Simulation summary

SevenNet-l3i5 (machine-learned potential) run on ScNiO3 (P4mm) (remark: doubtful: it relaxed to a cell whose proportions differ from the given one's by over 8%) finished: volume = 11 Å³ per atom
r2SCAN meta-GGA run on ZnSnSb2 (I-42d), +1.6% uniaxial strain along [001] finished: volume = 32 Å³ per atom
DFT (PBEsol) run on orthorhombic gallium aluminum nitride (Ga2AlN3) (Cmc2_1, orthorhombic) finished: volume = 11 Å³ per atom
PET-OMAD-S (machine-learned potential) run on CdCu4S5 (R3m) finished: volume = 18 Å³ per atom
PET-OMat-S (machine-learned potential) run on VCuO4 (Imma), +1% uniaxial strain along [001] finished: volume = 12 Å³ per atom
DFT (PBEsol) run on cubic intermetallic Ru2TaSn (Fm-3m, cubic) finished: volume = 16 Å³ per atom
DFT (PBEsol) run on orthorhombic CoPdSbAs (Pmm2, orthorhombic), under biaxial strain of +1.2% in the (001) plane finished: volume = 17 Å³ per atom
SCAN run on Ba2ZrSnO6 (Fm-3m) finished: volume = 14 Å³ per atom